PBEsol on r²SCAN geometries gives Ni in solid solution in trigonal ditantalum carbide (space group P-3m1) (rich limits set by the pure elements or spontaneous vacancies, ignoring other compounds) (remark: the same calculation in r2SCAN missed its lab check) an activation energy for Ta-vacancy-mediated diffusion at equilibrium under Ta-rich conditions, referenced to the most stable site of 8.12 eV and an equilibrium activation energy Q for diffusion via Ta vacancies in the C-rich limit, measured from its lowest-energy site of 7.12 eV. rev-vdW-DF2//r²SCAN+rVV10 gives the reaction O-H* + O-AlMeCl* → (O)2AlCl* + CH4 (later ligand exchange; following O-H* + AlMe2Cl → O-AlMeCl* + CH4; the grafted Al is bonded to one O and one OH of the surface) on amorphous SiO2 with 4.1 OH per nm² (1.45 nm² cell) (remark: r2SCAN+rVV10 missed its lab check on barriers; one patch of a glass that a learned potential made) an activation energy of 1.29 eV and a reverse activation energy from the adsorbed products of 1.46 eV. ωB97M-V//ωB97X-D3(BJ) predicts that the gas-phase dissociation ZrCl(OMe)2 → ZrCl(OMe) + OCH3 (remark: not checked against measurements; a ground state's spin is unsure) has a bond dissociation energy D_0 of 5.21 eV. r²SCAN predicts that an O atom (bonded to 1 In and 3 Zn at 1.92 to 2.11 Å) in a-In-Zn-O (cation ratio In:Zn = 1:1) (defect-free, quenched sample 3) (remark: such values missed their lab check; a learned potential made the glass) has a ¹⁷O C_Q of 1.72 MHz and an EFG asymmetry parameter η of 0.13. ωB97M(2)//PBE0-D3(BJ) gives the gas-phase reaction Ir(CH2CHCH2)(CO)3 → Ir(CO)3 + CH2CHCH2 (remark: not checked against measurements) a reaction enthalpy ΔrH at T = 298 K of 298.0 kJ mol⁻¹. HSE06 (partly with r²SCAN force constants) + T-matrix and Boltzmann transport predicts that a substitutional nitrogen dopant in diamond (carbon) (charge +1, no free-carrier scattering, 1e20 defects/cm³) (remark: the same calculation in r2SCAN missed its lab check on dopants that give free carriers) has a κL (300 K, defect mass perturbation only) of 2500 W/(m K) and a phonon thermal conductivity at 300 K with defect-induced force-constant changes but no mass difference of 2270 W/(m K). r²SCAN predicts that bcc W Σ3 (112)[1-10] symmetric tilt grain boundary containing Re solute (most stable site, one solute atom per 0.74 nm²) has a smallest Re-W spacing around the Re solute of 2.69 Å, a Bader charge of the rhenium solute of -0.70 e and a Re solute Voronoi volume of 16.0 Å3. r²SCAN on r²SCAN+rVV10 geometries gives one Xe atom in hydrogenated a-SiCN containing 39 atom % H (Si36N22C28H54 supercell) (at one cell's lowest site, centred 2.69 Å from the nearest atom of the undisturbed glass, closest contact Xe to H 2.78 Å) (remark: not checked against measurements; the glass is a bond-switching model) a solution energy E_sol (gas-phase reference, negative = bound) of 0.12 eV. r²SCAN predicts that monoclinic P21/c HfO2 with uncompensated V_O on 1.56% of the O sites (stress-free, Hf32O63 cell) (remark: not checked against measurements) has a calculated VBM–CBM gap (counting any defect levels) of 1.99 eV. B2GP-PLYP-D3(BJ)//ωB97X-D3(BJ) gives gaseous RuF(CO) (name: carbonylfluororuthenium) (remark: not checked against measurements) an electron affinity at the fixed neutral geometry of 2.20 eV, an adiabatic electron affinity (AEA) of 2.47 eV and a vertical detachment energy (VDE) of the anion of 2.66 eV. DD-PBE0 on HSE06 geometries predicts that an interstitial fluorine atom adjacent to an interstitial hydrogen atom in m-zirconium oxide (charge +1, spin 1/2, about C1 symmetry, nucleus: Zr with 7 O at 2.07 to 2.24 Å, 2.19 Å from the atom with the most spin) (remark: the isotropic part lacks core polarization) has an anisotropic component (A∥ − A_iso)/2 of the ⁹¹Zr hyperfine tensor of 0.60 MHz. rev-vdW-DF2 gives the reaction C2H4* → 2 CH2* on Al-terminated γ-TiAl(110) a dTS(C–C) of the breaking bond of 2.03 Å, a magnitude of the TS imaginary frequency with the slab atoms held fixed of 544 cm^-1, a q_Bader(ads) at the TS of -1.86 e and a change in forward activation energy on including zero-point energy of -0.06 eV. rev-vdW-DF2 gives cyclo[CCCHCHCH] adsorbed on Si-terminated TaSi2(10-12) (remark: the surface itself rearranges) a total net Bader charge summed over the adsorbate atoms of -1.84 e, a work function change upon adsorption at one adsorbate per 1.53 nm² of -0.44 eV and an upper end of the adsorbate's harmonic vibrational spectrum of 3126 cm^-1. CCSD(T)//ωB97X-D3(BJ) gives the gas-phase electron-impact dissociative ionization Be(OH) + e⁻ → OH⁺ + Be + 2e⁻ (remark: not checked against measurements) a thermochemical threshold at 0 K of 17.42 eV. RPBE//r²SCAN+rVV10 gives the etch step (*Cl)2(*N)AlCl → the surface without it + AlCl3(g) (AlCl3 leaving; once the site has reacted with 3 Cl2) on bare AlN(10-10) (0.93 nm² cell) (remark: not checked against measurements; no saddle was found) an activation energy of 1.08 eV. rev-vdW-DF2//r²SCAN+rVV10 gives the etch step *InF2 + HF(g) → *InF2-F + H (on 1 As) (HF splitting its H-F bond; once the site has reacted with 2 HF) on pristine In0.5Ga0.5As(110) surface (1.46 nm² cell) (remark: not checked against measurements; the alloy is an ordered stand-in) a reaction energy from the separated reactants to the product of -0.60 eV.